Calculated properties

* Mg6AuIn3 [P21/m]: r2SCAN D<sub>calc</sub> 5.30 g/cm3, ΔE vs. competing phases 36 meV per atom, cohesive energy per atom 2.31 eV atom⁻¹, Fermi-level density of states 0.35 per eV per atom
* Rb<sub>3</sub>Bi<sub>2</sub>I<sub>6</sub>Cl<sub>3</sub> [No. 164]: r2SCAN+rVV10 D<sub>calc</sub> 4.45 g/cm3, ΔE vs. competing phases 46 meV per atom, cohesive energy per atom 2.67 eV atom⁻¹
* In3AlAs4 [P-43m]: r2SCAN+rVV10 D<sub>calc</sub> 5.23 g/cm3, ΔE vs. competing phases 8 meV per atom, cohesive energy per atom 3.40 eV atom⁻¹
* W7Ni6 [R-3m]: r2SCAN D<sub>calc</sub> 15.89 g/cm3, ΔE vs. competing phases 74 meV per atom, cohesive energy per atom 6.41 eV atom⁻¹, Fermi-level density of states 1.02 per eV per atom
* Rb<sub>2</sub>TiTeO<sub>6</sub> [No. 225]: r2SCAN D<sub>calc</sub> 5.89 g/cm3, ΔE vs. competing phases 123 meV per atom, cohesive energy per atom 4.51 eV atom⁻¹
* Ba<sub>15</sub>YbHf<sub>16</sub>O<sub>48</sub> [No. 8]: r2SCAN0 D<sub>calc</sub> 8.47 g/cm3, ΔE vs. competing phases 10 meV per atom
* CuAu<sub>5</sub>Si [No. 123]: r2SCAN D<sub>calc</sub> 15.17 g/cm3, ΔE vs. competing phases 33 meV per atom, cohesive energy per atom 3.67 eV atom⁻¹, Fermi-level density of states 0.29 per eV per atom
* guanajuatite (Bi<sub>2</sub>Se<sub>3</sub>): r2SCAN+rVV10 D<sub>calc</sub> 7.65 g/cm3, ΔE vs. competing phases 11 meV per atom, cohesive energy per atom 3.07 eV atom⁻¹; vs experiment: Bi2Se3 (R-3m): cohesive energy 2.62 eV per atom (heats of formation); Bi2Se3 (trigonal, R-3m): density 7.4 g/cm³
* TiTa<sub>2</sub>C<sub>3</sub> [No. 164]: r2SCAN D<sub>calc</sub> 11.42 g/cm3, ΔE vs. competing phases 21 meV per atom, cohesive energy per atom 8.04 eV atom⁻¹, Fermi-level density of states 0.29 per eV per atom
* LiSc<sub>3</sub>Pt<sub>4</sub> [No. 229]: r2SCAN+rVV10 D<sub>calc</sub> 11.59 g/cm3, ΔE vs. competing phases 59 meV per atom, cohesive energy per atom 5.96 eV atom⁻¹, Fermi-level density of states 0.44 per eV per atom
* ScNiSi [No. 62]: r2SCAN D<sub>calc</sub> 4.95 g/cm3, ΔE vs. competing phases -46 meV per atom, cohesive energy per atom 5.35 eV atom⁻¹, Fermi-level density of states 0.43 per eV per atom
* SrTiSi<sub>3</sub>O<sub>9</sub> [No. 188]: r2SCAN D<sub>calc</sub> 3.35 g/cm3, ΔE vs. competing phases 8 meV per atom, cohesive energy per atom 6.47 eV atom⁻¹
* Ir<sub>4</sub>Al<sub>13</sub> [No. 12]: r2SCAN D<sub>calc</sub> 7.00 g/cm3, ΔE vs. competing phases 33 meV per atom, cohesive energy per atom 5.09 eV atom⁻¹, Fermi-level density of states 0.24 per eV per atom
* Y<sub>2</sub>BeC<sub>2</sub> [No. 139]: r2SCAN+rVV10 D<sub>calc</sub> 4.57 g/cm3, ΔE vs. competing phases 4 meV per atom, cohesive energy per atom 6.01 eV atom⁻¹, Fermi-level density of states 0.17 per eV per atom
* Y<sub>2</sub>CSe [No. 166]: r2SCAN+rVV10 D<sub>calc</sub> 5.57 g/cm3, ΔE vs. competing phases -50 meV per atom, cohesive energy per atom 6.21 eV atom⁻¹, Fermi-level density of states 0.01 per eV per atom
* pucherite (BiVO<sub>4</sub>): r2SCAN D<sub>calc</sub> 6.74 g/cm3, ΔE vs. competing phases 8 meV per atom, cohesive energy per atom 5.16 eV atom⁻¹; vs experiment: density 6.63 g/cm³ (pucherite, calculated from unit cell, X-ray)